pristine Ru(0001), one impact of a neutral 75 eV Ar atom, incident along the normal, on a line that passes 0.77 Å from Ru at the top and 1.30 Å from Ru 2.0 Å below the top, slab at 0 K, depths below the host's highest atom, negative above it / r2SCAN molecular dynamics (remark: one trajectory, not a mean) / kinetic energy of the slab (at 19.6 fs) 15.30 eV / kinetic energy of the slab (at 25 fs) 26.81 eV / kinetic energy of the slab (at 42.8 fs) 41.14 eV / kinetic energy of the slab (at 59.3 fs) 31.52 eV / kinetic energy of the slab (at 74.7 fs) 32.58 eV / kinetic energy of the slab (at 89.9 fs) 19.96 eV
Si, Au_Si–Bi_Si, charge +1, spin 3/2, about C3v symmetry, nucleus: Si with 3 Si at 2.34 Å and 1 Au at 2.41 Å, 2.41 Å from the atom with the most spin, mean of 3 alike / DD-PBE0 on HSE06 geometries (remark: the ground state is unsure; the isotropic part lacks core polarization) / isotropic ²⁹Si hyperfine coupling a -18.5 MHz / axial ²⁹Si hyperfine coupling b (A∥ = a + 2b) -9.95 MHz
a-SiO₂ with 4.1 surface OH sites per nm², band of the bend of OH bonded to Si (one mode per cell) at the reacting site after the step O-H* + O-Si(nPr)Cl2* → (O)2Si(nPr)Cl* + HCl (earlier: Si(nPr)Cl3 binds at O-H and loses Cl as HCl), 1.5 nm² cell / DFT-PBEsol (remark: not checked against measurements; one small patch, and a learned potential made the glass; the product may have lower forms; rough, from few k-points) / infrared intensity (per cell, summed over both in-plane directions) 320 km/mol
sapphire (Al₂O₃), Mg_Al–N_O, charge +3, C1 symmetry / DFT-r2SCAN / mean distance from N to 2 O neighbours (for the defect's N) 1.365 Å / net spin moment 1 μB
baddeleyite-type HfO₂, W_Hf–Hᵢ, charge 0, spin 1/2, about C1 symmetry, nucleus: O with 1 H at 2.07 Å, 3 Hf at 2.09 to 2.26 Å and 1 W at 2.13 Å, 2.13 Å from the atom with the most spin / DFT-HSE06 / isotropic ¹⁷O hyperfine coupling a 3.95 MHz / axial ¹⁷O hyperfine coupling b (A∥ = a + 2b) -3.92 MHz / quadrupole coupling eQVzz/h of ¹⁷O -2.67 MHz / field-gradient asymmetry η 0.44 / net spin on the atom (in its Voronoi cell) 0.025 electrons / net s spin on the atom (in its PAW sphere) -0.001 electrons
SiH3SiH2 adsorbed on Mo(321) precovered with 6.3 I per nm², 1.11 nm² cell / RPBE//rev-vdW-DF2 (remark: the same calculation in rev-vdW-DF2 missed its lab check on clean surfaces; the layer rearranges into a higher form than its reference, and a lower one may exist; an adsorbate has partly split; an adsorbed state may be short-lived) / change in adsorption energy from the clean surface (positive if weaker) 2.16 eV
wurtzite GaN in P63mc, Mn on Ga's site next to a vacancy of Ga, charge -2, spin 3/2, about Cs symmetry, nucleus: Ga with 4 N at 1.94 to 1.95 Å, 3.2 Å from the atom with the most spin, mean of 2 alike, the lower in isotropic coupling's size of 2 such / DFT-HSE06 (remark: may be spin-contaminated; the isotropic part lacks core polarization) / principal ⁶⁹Ga hyperfine value (smallest in size) 12.9 MHz / principal ⁶⁹Ga hyperfine value (middle in size) 13.8 MHz / principal ⁶⁹Ga hyperfine value (largest in size) 16.2 MHz
antiparallel bilayer of GaSe-type AlSe on PtSe2 sliding from AbC AccA to AbC BaaB stacking, sites lettered from the bottom, anions in capitals, strained to a common lattice / rev-vdW-DF2 (remark: not checked against measurements; sensitive to the choice of valence shells) / interlayer binding energy (in AbC BaaB stacking) 17.77 meV/Å² / sliding barrier (out of AbC BaaB stacking) 18.18 meV per unit cell / sliding barrier per area (out of AbC BaaB stacking) 1.505 meV/Å² / sliding barrier (out of AbC AccA stacking) 17.00 meV per unit cell / peak interlayer shear stress (out of AbC BaaB stacking) 343 MPa
MoS₂ monolayer after addition of O at an areal density of 8.6 per square nanometre, recoil ejection of SO from the surface, kick along the outward normal to the group SO as a whole, which has 2 S-O bonds to the surface and whose S lies 3.25 Å below the highest atom, 1.40 nm² cell at 0 K / r2SCAN molecular dynamics (remark: not checked against measurements) / outward kinetic energy left to the SO2 once it has escaped (estimated after a recoil of 4.021 eV) 0.99 eV / outward kinetic energy left to the SO2 once it has escaped (estimated after a recoil of 6.702 eV) 3.43 eV
amorphous InZnO_x (In/Zn = 5/1), O atom (bonded to 3 In and 1 Zn; 3.69 Å from the defect) at interstitial H (charge -1; as H on metal; nearest metals In at 1.8 Å, In at 1.9 Å, In at 3.0 Å, In at 3.5 Å and Zn at 3.6 Å) / LAK on r2SCAN geometries (remark: such values missed their lab check; a learned potential made the glass; usually not the lowest form at this charge) / quadrupole coupling C_Q of ¹⁷O -1.94 MHz
Pca2₁ ZrO₂ with Ga on 3.12% and V on 3.12% of the cation sites, stress-free, one quasi-random Zr30GaVO64 cell, single domain, axis 1 the long one and 3 along the polarization as counted from fluorite / DFT-r2SCAN (remark: not checked against measurements) / elastic constant C44 75 GPa / elastic constant C55 62 GPa / elastic constant C66 98 GPa
(2×1)-reconstructed Si₀.₂₅Ge₀.₇₅(001) surface terminated with hydrogen except at the reaction site, band of the symmetric B-H stretch of BH2 bonded to two Si (one mode per cell) at the reacting site after the step B2H6(g) → BH3* + BH3(g) (at the two atoms of one dimer (bare Si and bare Si)), 2.5 nm² cell / r2SCAN+rVV10 (remark: not checked against measurements; the product may have lower forms) / infrared intensity (per cell, field normal to the surface) 23 km/mol
dissociation of [Pt(CH₃N₅)(OH)(H₂O)₂]⁺ into [Pt(CH₂N₅)(OH)(H₂O)₂] and H⁺ in aqueous solution, ligand, in any protonation state: 5-aminotetrazolate / r2SCAN-D4/SMD//B3LYP-D4 with no outer waters and a literature proton hydration energy (remark: the same calculation in ωB97M-V/SMD missed its lab check; the method's mean absolute error on like measurements is 4.0 log units) / pKa at 25 °C 3.5
the aqueous cleavage of the Ge-O bond of Ge(OH)F2-OSiH3 (a cluster model of SiGe's oxide) by HF, 3 further explicit waters, etchant at 1 mol/L, associative path / ωB97M-V/C-PCM//B3LYP-D4 (remark: this method missed its lab check) / Gibbs energy of the fourth transition state relative to the separated reactants (Ge-O breaks, 25 °C) 11.1 kJ/mol / Gibbs energy of the product complex relative to the separated reactants (25 °C) 3.8 kJ/mol
CC(O)CO* fragmentation step giving CCO* + CO* on an Ir(100) slab / rev-vdW-DF2 (remark: not checked against measurements) / reaction energy (each species adsorbed separately) -1.57 eV
low-density a-InGaZnO₄ (ρ = 4.75 g/cm³), O atom (neighbours Ga at 1.85 Å (which has 4 O), In at 2.09 Å (4 O), Zn at 2.10 Å (4 O), In at 2.28 Å (6 O); 3.11 Å from the defect) at an O vacancy holding one H (charge 0; as H on metal; the missing O was bonded to 3 In; nearest metals In at 1.8 Å, In at 2.0 Å, In at 2.2 Å, Zn at 3.1 Å and Zn at 3.3 Å) / HSE06 on r2SCAN geometries (remark: a learned potential made the glass; it may ionize in a larger cell; this form is never the stable one in HSE06) / net s spin on the atom (in its PAW sphere) 0.007 electrons / net p spin on the atom (in its PAW sphere) 0.045 electrons
a-ZrO₂, reaction Zr-O + H2S → Zr-SH + H-O of one molecule with one Zr-O bond, at one 2.18 Å bond picked as typical, with the attacked Zr bonded to 7 O, and the leaving O to 3 Zr at angles of 102° and 103° to the bond / PBE0-D3(BJ) on r2SCAN+rVV10 geometries (remark: not checked against measurements; a learned potential made the glass; other bonds change too; the search is unsure in glasses with a metal) / energy of the molecule beside the bond before it reacts (relative to the free gas and the empty glass) 3.28 eV
Mo2C in Pbcn, ζ-Fe2N-type structure, axes a < c < b, in tension along [010], other stresses relaxed / DFT-PBEsol (remark: the same calculation in r2SCAN missed its lab check; the functionals may not fail in the same way; in r2SCAN an instability sets in before the peak) / ideal tensile strength (first peak of the true stress) 38.4 GPa
individual Ag atom on an uncovered NiAl(110) substrate / r2SCAN+rVV10 (remark: this method missed its lab check on barriers) / hopping diffusion barrier in the easiest direction 0.320 eV / hopping diffusion barrier in the second easiest direction 0.326 eV
an isolated pair of neutral La and Pb atoms, lowest electronic state found, classical scattering by the repulsive part of the potential, by centre-of-mass energy / scalar-relativistic r2SCAN (remark: not checked against measurements) / momentum-transfer cross section (at 100 eV) 6.46 Å² / momentum-transfer cross section (at 300 eV) 4.11 Å² / momentum-transfer cross section (at 1000 eV) 2.37 Å² / momentum-transfer cross section (at 3000 eV) 1.32 Å²
WS2 in P63/mmc, 2H polytype, in tension along [10-10], other stresses relaxed / r2SCAN+rVV10 / transverse strain (along [-12-10], at 30% tensile strain) -4.8 %
isolated system of one neutral iron atom and one neutral zirconium atom, lowest electronic state found, head-on collision, by centre-of-mass energy / scalar-relativistic CCSD(T) (remark: not checked against measurements) / distance of closest approach (at 100 eV) 0.989 Å / distance of closest approach (at 300 eV) 0.794 Å / distance of closest approach (at 1000 eV) 0.591 Å / distance of closest approach (at 3000 eV) 0.4102 Å
amorphous In-Ga oxide (In:Ga = 1:2), O atom (neighbours Ga at 1.80 Å (which has 4 O), Ga at 1.83 Å (4 O), In at 2.22 Å (4 O); 3.0 Å from the defect) at an O vacancy (charge 0; the missing O was bonded to 1 In and 3 Ga; nearest metals In at 1.8 Å, Ga at 1.9 Å, Ga at 2.3 Å, Ga at 2.3 Å and Ga at 3.2 Å) / r2SCAN with half a core hole (remark: such values missed their lab check; a learned potential made the glass) / shift of the onset of the O K-edge absorption (relative to the same atom without the defect) -0.66 eV / shift of the centroid of the O K-edge absorption (relative to the same atom without the defect) 0.13 eV
amorphous InZnO_x (In/Zn = 2/1), In atom (bonded to 5 O; 3.65 Å from the defect) at an O vacancy with one H 3.8 Å away (charge -1; as H on metal; the missing O was bonded to 3 In and 1 Zn; the metals nearest to the vacant site are Zn at 1.8 Å, In at 1.8 Å, In at 2.2 Å, Zn at 2.9 Å and In at 3.2 Å) / HSE06 on r2SCAN geometries (remark: such values missed their lab check, which had only other elements; a learned potential made the glass; it may ionize in a larger cell; metals trap two of the electrons, and in HSE06 such forms are almost never as stable as charge +1) / quadrupole coupling C_Q of ¹¹⁵In 214 MHz